Computed values

Within r2SCAN+rVV10, orthorhombic ordered Sn0.4Ge0.3Si0.3 in Imm2 (remark: doubtful: it includes the strain energy of another functional's geometry) is found to have a formation energy of 0.1 eV per atom.
tetragonal ZrPtGe2 in P4/nmm was studied in HSE06 hybrid DFT, where its formation energy equals -0.7 eV per atom.
trigonal SnZnTe2 in P3m1 was studied in rVV10, where its formation energy equals -0.2 eV per atom.
cubic Fe2NiPb in F-43m was studied in r2SCAN+rVV10, where its formation energy equals 0.3 eV per atom.